Simulation summary

Compound, Space group, System, Functional, Remark, Result
a free-standing (001) film of 4 cation layers cut from polar orthorhombic (Pca21) ZrO2, -, "polar axis c, with 1 × (F⁻ added on the positive face and O replaced by F on the negative face) per 27 Å² cell", r2SCAN+rVV10, not checked against measurements, tensile (+) or compressive (−) surface stress along the cell's 5.06 Å axis 1.68 N/m; surface stress perpendicular to the 5.06 Å cell edge (tensile positive) -0.52 N/m; absolute in-plane shear surface stress parallel to the 5.06 Å cell edge 2.30 N/m
bare bixbyite In2O3(111), -, "reaction In* + SiCl4(g) → [1 Si in In's place, with 1 Cl adsorbed]* + InCl3(g) at a top In atom (originally bonded to 5 O), 1.78 nm² cell", rev-vdW-DF2//r2SCAN+rVV10, not checked against measurements, ΔE_rxn of the conversion -1.85 eV
splitting of surface-bound SiI3OC(CH3)(CHC(CH3)(O)) into acac* and SiI3* on the Ni/Si-terminated (111) facet of NiSi, -, acac: acetylacetonate, rev-vdW-DF2, "this method missed its lab check; a lower, chelated state may have been missed; only an estimate, as no saddle converged", forward activation barrier from the adsorbed reactant 0.52 eV
"monoclinic (P21/c) HfO2 with Al on 6.25% of the cation sites, Ce on 3.12% of the cation sites and compensating vacancies on 1.56% of the O sites", -, "stress-free, one quasi-random Hf29Al2CeO63 cell", PBEsol, not checked against measurements, mean high-frequency relative permittivity 4.96
Ge, No. 194, "substitutional Sn on the Ge site at the I3 (T2) (0001) stacking fault, charge state 0", PBEsol on rescaled r2SCAN geometries (VASP), not checked against measurements, "E_seg at the site nearest the fault plane, negative for binding 0.009 eV"
pseudomorphic Mo overlayer on clean cubic TaN(100), -, -, RPBE, "the same calculation in r2SCAN+rVV10 missed its lab check on wetting; depends on the slab's thickness, as the crystal is unstable; a soft, vacancy-free slab, unlike the real crystal; the slab's layers can slide, which moves energies by 0.2 eV", "formation energy per atom of monolayer 1 relative to the unstrained bulk metal (negative = wetting) 1.23 eV; surface energy change Δγ at 1 ML, with the film metal referenced to its bulk 2.05 J/m²; mean adatom binding energy in the first ML, gas-phase atom reference (positive = bound) 4.42 eV"
non-crystalline InGaZnO4 formed by cooling at 3 kelvin per picosecond, -, "O atom (bonded to 2 In, 1 Ga and 1 Zn; 3.77 Å from the defect) at an O vacancy holding two H (charge 0; as two H on metals; the missing O was bonded to 1 In, 1 Ga and 2 Zn; nearest metals Ga at 1.9 Å, Zn at 2.2 Å, In at 2.4 Å, Zn at 2.5 Å and Ga at 3.5 Å)", r²SCAN, such values missed their lab check; a learned potential made the glass, oxygen-17 quadrupolar coupling C_Q -2.65 MHz; EFG asymmetry parameter η 0.77
ferroelectric LiTaO3, No. 161, boron-on-lithium substitution, DD-RSH-CAM, -, "minimum B–O interatomic distance in charge state +2 1.40 Å; Δr(B) from the lattice site, q = +2 0.61 Å; minimum B–O interatomic distance in charge state +1 1.39 Å; Δr(B) from the lattice site, q = +1 0.60 Å; minimum B–O interatomic distance in charge state 0 1.46 Å; Δr(B) from the lattice site, q = 0 1.99 Å"
Ru, P63/mmc, "Br trapped at a vacancy, vacancies in equilibrium, under 1 bar of Br2, if no compound forms", r2SCAN+rVV10 on rescaled r2SCAN geometries, not checked against measurements, log₁₀ solubility of Br (Br/host atomic ratio) at 100 °C -56.9; log₁₀ solubility of Br (Br/host atomic ratio) at 400 °C -33.2; log₁₀ solubility of Br (Br/host atomic ratio) at 800 °C -22.1
bare (110) face of tungsten, -, "HfCl4 adsorbed on a full inhibitor layer of ethanol (bound by EtOH → C2H5O* + ½ H2; 6.7 per nm²), less one molecule per cell,, 1.48 nm² supercell", r2SCAN+rVV10, it binds more strongly between the inhibitors; the reference layer relaxed to a lower form, "shortest Hf–H distance between the molecule and an inhibitor (Hf in the molecule, H in the inhibitor) 2.86 Å; z-position of the precursor Hf relative to the top heavy atom of the undisturbed layer 2.8 Å; net Bader charge of the adsorbed molecule -0.05 e"
an α-In2Se3-type monolayer of Ga2Se3 in its polar form, -, "the polar form is taken with its fourfold metal below and sixfold above, in an applied vertical field D/ε0, positive upward, atoms held fixed", LDA, not checked against measurements, electronic polarizability per area α⊥/ε_0 (from the slope of the potential step versus applied field) 8.17 Å
amorphous SiO2 surface bearing 4.1 OH groups per nm², -, "reaction O-H* + Hf(NMe2)4 → O-Hf(NMe2)3* + HNMe2 (Hf(NMe2)4 = tetrakis(dimethylamido)hafnium) at a full inhibitor layer of butanoic acid (bound by nPrCOOH + OH* → C4H7O2* + H2O; 3.4 per nm²), 1.45 nm² supercell", rev-vdW-DF2//r2SCAN+rVV10, not checked against measurements; an unconfirmed saddle; one patch of a glass that a learned potential made; the slab has a lower form, ΔETS (vs. separated reactants) 0.65 eV; Ea from the adsorbed state 1.40 eV